When triisobutylaluminium adsorbed on a full inhibitor layer of (dimethylamino)trimethylsilane (bound by SiMe3(NMe2) + H* → SiC3H9* + C2H7N; 2.8 per nm²), less one molecule per cell, on amorphous SiO2 surface bearing 4.1 OH groups per nm² (slab cell with a surface area of 1.45 nm²) is calculated with r2SCAN+rVV10 (remark: one patch of a glass that a learned potential made; the slab has a lower form), the closest approach of the molecule's Al to any surface O atom is 2.06 Å, the Δz of the precursor's Al from the undisturbed layer's top heavy atom, positive above it is -0.1 Å and the net Bader charge on the adsorbed molecule is 0.03 e.